Simulation summary

Task: estimate the r2SCAN meta-GGA result for an O atom (neighbours Ga at 1.94 Å (which has 4 O), In at 2.10 Å (4 O), In at 2.11 Å (5 O); 3.02 Å from the defect) at an O vacancy (charge +1; the missing O was bonded to 3 In; nearest metals In at 1.8 Å, In at 2.0 Å, In at 2.2 Å, Zn at 3.2 Å and Zn at 3.4 Å) in a-InGaZnO4 (low density, 4.75 g/cc) (remark: a learned potential made the glass; this form is never the stable one in HSE06).
Answer: s-like net spin within the atom's PAW radius 0.007 electrons and np↑ − np↓ within the atomic PAW sphere 0.062 electrons

Task: estimate the LAK on r2SCAN geometries result for a Ga atom (neighbours O at 1.83, 1.88, 1.89 and 1.96 Å; nearest metal Ga at 2.94 Å; 1.82 Å from the defect) at an O vacancy (charge +1; the missing O was bonded to 1 In and 2 Ga; nearest metals Ga at 1.8 Å, Ga at 1.9 Å, In at 2.2 Å, Ga at 3.0 Å and Ga at 3.2 Å) in amorphous In-Ga-Zn-O (In:Ga:Zn = 1:4:1) (remark: a learned potential made the glass; this form is never the stable one in HSE06).
Answer: s-like net spin within the atom's PAW radius 0.014 electrons, np↑ − np↓ within the atomic PAW sphere 0.019 electrons and l = 2 spin population in the atom's PAW augmentation sphere 0.011 electrons

Q: What does r2SCAN meta-GGA give for an In atom (neighbours O at 1.99, 2.10, 2.13, 2.14 and 2.16 Å; nearest metal Zn at 3.03 Å; 4.24 Å from the defect) at interstitial H (charge 0; as H on metal; nearest metals Zn at 1.7 Å, In at 2.2 Å, Zn at 2.4 Å, Zn at 2.6 Å and Zn at 3.2 Å) in amorphous In-Ga-Zn-O (In:Ga:Zn = 1:1:2) (remark: a learned potential made the glass; the structure isn't a minimum in HSE06; this form is never the stable one in HSE06)?
A: The s-like net spin within the atom's PAW radius is -0.001 electrons, the np↑ − np↓ within the atomic PAW sphere is 0.000 electrons and the l = 2 spin population in the atom's PAW augmentation sphere is 0.001 electrons.

Q: What does LAK on r2SCAN geometries give for a Ga atom (neighbours O at 1.81, 1.83, 1.85 and 1.92 Å; nearest metal Zn at 2.78 Å; 3.01 Å from the defect) at interstitial H (charge 0; as H on metal; nearest metals Zn at 1.7 Å, Zn at 2.0 Å, Ga at 3.0 Å, Ga at 3.1 Å and Ga at 3.1 Å) in amorphous gallium zinc oxide with an atomic Ga:Zn ratio of 1:1 (remark: a learned potential made the glass; this form is never the stable one in HSE06)?
A: The s-like net spin within the atom's PAW radius is -0.002 electrons, the np↑ − np↓ within the atomic PAW sphere is -0.002 electrons and the l = 2 spin population in the atom's PAW augmentation sphere is 0.002 electrons.

Q: What does r2SCAN meta-GGA give for a Zn atom (neighbours O at 1.99, 2.01, 2.03 and 2.18 Å; nearest metal Ga at 3.15 Å; 2.03 Å from the defect) at an O vacancy (charge +1; the missing O was bonded to 2 Ga and 1 Zn; nearest metals Ga at 1.8 Å, Zn at 2.0 Å, In at 2.5 Å, Ga at 3.0 Å and Zn at 3.2 Å) in amorphous In-Ga-Zn-O (In:Ga:Zn = 2:3:1) (remark: a learned potential made the glass; it may ionize in a larger cell; this form is never the stable one in HSE06)?
A: The s-like net spin within the atom's PAW radius is 0.016 electrons, the np↑ − np↓ within the atomic PAW sphere is 0.013 electrons and the l = 2 spin population in the atom's PAW augmentation sphere is 0.007 electrons.

Q: What does r2SCAN meta-GGA give for a Ga atom (neighbours O at 1.86, 1.88 and 1.88 Å; H at 1.71 Å; nearest metal Ga at 2.74 Å; 1.57 Å from the defect) at an O vacancy holding one H (charge 0; as H on metal; the missing O was bonded to 3 Ga; nearest metals Ga at 1.6 Å, Ga at 1.8 Å, Ga at 2.0 Å, Ga at 3.5 Å and Ga at 3.5 Å) in amorphous Ga-Zn oxide (Ga:Zn = 5:1) (remark: a learned potential made the glass; the structure isn't a minimum in HSE06; this form is never the stable one in HSE06)?
A: The s-like net spin within the atom's PAW radius is 0.017 electrons, the np↑ − np↓ within the atomic PAW sphere is 0.038 electrons and the l = 2 spin population in the atom's PAW augmentation sphere is 0.025 electrons.

Q: What does LAK on r2SCAN geometries give for an O atom (neighbours In at 2.05 Å (which has 5 O), In at 2.11 Å (4 O), In at 2.13 Å (5 O); 3.69 Å from the defect) at an O vacancy holding one H (charge 0; as H on metal; the missing O was bonded to 3 In; nearest metals In at 1.9 Å, In at 2.1 Å, In at 2.5 Å, Zn at 2.6 Å and In at 3.6 Å) in amorphous In-Ga-Zn oxide (In:Ga:Zn = 3:1:1) (remark: a learned potential made the glass; this form is never the stable one in HSE06)?
A: The s-like net spin within the atom's PAW radius is 0.003 electrons and the np↑ − np↓ within the atomic PAW sphere is 0.050 electrons.

Task: estimate the r2SCAN meta-GGA result for an O atom (neighbours Ga at 1.88 Å (which has 5 O), Ga at 1.91 Å (4 O), Ga at 1.94 Å (5 O); 2.38 Å from the defect) at interstitial H (charge 0; as unbonded H; nearest metals Ga at 2.6 Å, Ga at 2.9 Å, Ga at 2.9 Å, Ga at 2.9 Å and Ga at 3.0 Å) in amorphous Ga2O3 (remark: a learned potential made the glass; the structure isn't a minimum in HSE06; this form is never the stable one in HSE06).
Answer: s-like net spin within the atom's PAW radius 0.003 electrons and np↑ − np↓ within the atomic PAW sphere 0.049 electrons